First-principles data

Q: What does r2SCAN+rVV10 give for a (2 1 1) slab of Ga2SeS2 (I4_1md)?
A: The surface energy σ is 0.67 J/m2.

Task: estimate the r²SCAN result for a (0 0 1) slab of aluminium niobate (AlNbO4) (Pbcn).
Answer: surface energy σ 1.13 J/m2

Task: estimate the r²SCAN result for the (012) surface of SrPrInO4 (P212121).
Answer: surface energy σ 1.18 J/m2

Q: What does r²SCAN give for the (110) surface of MgNi2P (Pnma) (no spin)?
A: The surface energy σ is 1.48 J/m2.

Task: estimate the r²SCAN result for a (1 0 -1) slab of Bi4P3Te (Pm).
Answer: surface energy σ 0.21 J/m2

Q: What does r²SCAN give for a (2 0 1) slab of TlGa15Ge8S8 (C2)?
A: The surface energy σ is 0.69 J/m2.

Task: estimate the r2SCAN+rVV10 result for a (0 0 1) slab of DyCoB (P4/nmm) (non-spin-polarized).
Answer: surface energy σ 1.02 J/m2

Task: estimate the r2SCAN+rVV10 result for a (1 1 0) slab of K2Cu2SnTe4 (Ibam).
Answer: surface energy σ 0.27 J/m2

Q: What does r2SCAN+rVV10 give for the (01-12) surface of Sc3As2Se (P-3m1)?
A: The surface energy σ is 0.86 J/m2.

Task: estimate the r²SCAN result for a (1 1 0) slab of Cd8Se7S (F-43m).
Answer: surface energy σ 0.37 J/m2

Q: What does r²SCAN give for a (21-30) slab of scandium oxysulfide (Sc2O2S) (P6_3/mmc)?
A: The surface energy σ is 1.14 J/m2.

Q: What does r2SCAN+rVV10 give for a (1 0 0) slab of CsAgZrTe3 (P2_1/m)?
A: The surface energy σ is 0.39 J/m2.

Q: What does r2SCAN+rVV10 give for the (20-1) surface of Zn2GaBi5 (Cm) (remark: perhaps lowered by a distortion)?
A: The surface energy σ is 0.46 J/m2.

Q: What does r²SCAN give for a (01-15) slab of Sc2Cu17 (R-3m)?
A: The surface energy σ is 1.64 J/m2.

Q: What does r²SCAN give for a (10-11) slab of hcp ruthenium metal?
A: The surface energy σ is 3.16 J/m2.

Task: estimate the r²SCAN result for the (31-2) surface of Sc4Te3S2 (C2/m).
Answer: surface energy σ 0.39 J/m2

Task: estimate the GGA-PBEsol result for a (2 1 1) slab of MgHg2 (I4/mmm).
Answer: surface energy σ 0.59 J/m2

Q: What does r²SCAN give for a (3 1 1) slab of Ni5B2 (C2/c) (non-spin-polarized)?
A: The surface energy σ is 2.53 J/m2.

Task: estimate the r²SCAN result for the (110) surface of BaNd2CoO5 (Immm) (remark: may be polar).
Answer: surface energy σ 0.98 J/m2

Task: estimate the r²SCAN result for a (20-21) slab of WC-type vanadium mononitride.
Answer: surface energy σ 3.24 J/m2

Q: What does r²SCAN give for a (1 0 0) slab of Mn4Fe3Al (P4mm)?
A: The surface energy σ is 1.94 J/m2.

Q: What does r²SCAN give for a (1 3 1) slab of V3SiC (Cmcm)?
A: The surface energy σ is 2.51 J/m2.

Task: estimate the r²SCAN result for the (02-1) surface of Zr15RuO32 (P1) (remark: may be polar).
Answer: surface energy σ 1.42 J/m2

Task: estimate the r²SCAN result for a (1 1 -2) slab of YTi5N4 (C2/m).
Answer: surface energy σ 1.50 J/m2